Simulation summary

Within SevenNet-0 (machine-learned potential), B4 Fe2 Nb1 [Immm] is found to have a lowest zone-centre optic mode frequency (negative when imaginary) of 137.8 cm^-1.
Within rVV10, C₄H₈N₁₀O₈ [P1̄] is found to have a lowest zone-centre optic mode frequency (negative when imaginary) of 49.56 cm^-1.
Within PET-OMat-S (machine-learned potential), Hf3 Mg1 N1 [Pm3̄m] is found to have a lowest zone-centre optic mode frequency (negative when imaginary) of 123.8 cm^-1.
Within PET-OMat-S (machine-learned potential), Al7 Ir4 Ni1 Rh2 [C2/m] is found to have a lowest zone-centre optic mode frequency (negative when imaginary) of 95.89 cm^-1.
Nb1 Pd3 Zn2 [P4/mmm] was studied in PET-OMat-S (machine-learned potential), where its lowest zone-centre optic mode frequency (negative when imaginary) equals 79.67 cm^-1.
Within hybrid DFT (HSE06), Au2 Mo1 Nb2 [I4/mmm] is found to have a lowest zone-centre optic mode frequency (negative when imaginary) of 101.5 cm^-1.
Within SevenNet-l3i5 (machine-learned potential), RbPtF6 [R-3m] is found to have a lowest zone-centre optic mode frequency (negative when imaginary) of -38.86 cm^-1.
Within Tersoff (force field), SiGe [P-6m2] (-0.75% biaxial strain in the (10-10) plane) is found to have a lowest zone-centre optic mode frequency (negative when imaginary) of 83.71 cm^-1.
Cu1 Ni1 Sr1 Zn1 [R3m] was studied in DFT-PBEsol, where its lowest zone-centre optic mode frequency (negative when imaginary) equals 68.00 cm^-1.
In2 Ni1 O4 [Imma] was studied in MACE-MPA-0 (machine-learned potential), where its lowest zone-centre optic mode frequency (negative when imaginary) equals 97.06 cm^-1.
Within SevenNet-l3i5 (machine-learned potential), Fe2BC [P-6m2] is found to have a lowest zone-centre optic mode frequency (negative when imaginary) of 86.92 cm^-1.
Within vdW-DF3-opt1, Ag1 In1 Sn1 [F4̄3m] is found to have a lowest zone-centre optic mode frequency (negative when imaginary) of 66.33 cm^-1.
Ni1 Ta5 [P4/mmm] was studied in EAM (force field), where its lowest zone-centre optic mode frequency (negative when imaginary) equals 67.17 cm^-1.
Within DFT-PBEsol, cubic sodium selenoantimonate (at 1.5 GPa) is found to have a lowest zone-centre optic mode frequency (negative when imaginary) of 61.34 cm^-1 and a signed birefringence (nε − nω) of 0.000.
Al1 Cu1 Ni1 [P3m1] was studied in EAM (force field), where its lowest zone-centre optic mode frequency (negative when imaginary) equals 52.16 cm^-1.
Within DFT (r2SCAN), N1 Sn1 Zr3 [Cmcm] is found to have a lowest zone-centre optic mode frequency (negative when imaginary) of 97.94 cm^-1.
Nb1 Pt3 [Pm3̄m] was studied in DFT-PBEsol, where its lowest zone-centre optic mode frequency (negative when imaginary) equals 107.3 cm^-1.
Ag1 Au2 In2 Pd3 [R3m] was studied in SevenNet-0 (machine-learned potential), where its lowest zone-centre optic mode frequency (negative when imaginary) equals 31.23 cm^-1.
Within rVV10, chloranil (C₆Cl₄O₂) (at 3 GPa) is found to have a lowest zone-centre optic mode frequency (negative when imaginary) of 32.34 cm^-1.
Al2 As1 In1 P2 [Imm2] was studied in PET-OMAD-S (machine-learned potential), where its lowest zone-centre optic mode frequency (negative when imaginary) equals 65.99 cm^-1.
Ag1 Co2 Ti2 [P4/mbm] was studied in DFT-PBEsol, where its lowest zone-centre optic mode frequency (negative when imaginary) equals 83.16 cm^-1.
CS2 [P42/mnm] (+2.25% biaxial strain in the (001) plane) was studied in HSE06+D3, where its lowest zone-centre optic mode frequency (negative when imaginary) equals 37.34 cm^-1.
In1 Ni1 Pd2 [P4/mmm] was studied in MACE-MPA-0 (machine-learned potential), where its lowest zone-centre optic mode frequency (negative when imaginary) equals 101.7 cm^-1.
Within r²SCAN+D3(BJ), C₂₈H₃₀O₂S₂ [P1̄] is found to have a lowest zone-centre optic mode frequency (negative when imaginary) of 36.83 cm^-1.
Bi2 Cl1 Gd1 O4 [P4/mmm] was studied in DFT-PBEsol, where its lowest zone-centre optic mode frequency (negative when imaginary) equals 55.38 cm^-1.
Within PET-OMat-S (machine-learned potential), In1 La3 Ru1 [Fmmm] is found to have a lowest zone-centre optic mode frequency (negative when imaginary) of 36.48 cm^-1.
Within DFT (r2SCAN), S3 Te1 Zn4 [Pm] is found to have a lowest zone-centre optic mode frequency (negative when imaginary) of 51.04 cm^-1, an ε∞ (isotropic average) of 6.044 and a polarization-averaged long-wavelength refractive index of 2.458.
C1 S1 V2 [P6₃/mmc] was studied in PET-MAD-S 1.6 (machine-learned potential), where its lowest zone-centre optic mode frequency (negative when imaginary) equals 115.0 cm^-1.
Ga2 Mo3 [P4/mbm] was studied in DFT-PBEsol, where its lowest zone-centre optic mode frequency (negative when imaginary) equals 52.33 cm^-1, its optical reflectivity at a wavelength of 589 nm equals 48.86 %, its n(589 nm) equals 3.956 and its n(193 nm) equals 1.504.
Within r²SCAN+D3(BJ), Se2 Sn1 Te2 V1 [P2/m] (remark: not the ground state; doubtful: it relaxed to a cell whose proportions differ from the given one's by over 8%) is found to have a lowest zone-centre optic mode frequency (negative when imaginary) of 54.51 cm^-1.
Ag4 Ba2 Pb1 Sn3 [P4̄m2] was studied in PET-OMAD-S (machine-learned potential), where its lowest zone-centre optic mode frequency (negative when imaginary) equals 12.09 cm^-1.
Within DFT-PBEsol, a 2D slab of As5 P1 (+0.75% biaxial strain in its plane) is found to have a lowest zone-centre optic mode frequency (negative when imaginary) of -34.84 cm^-1.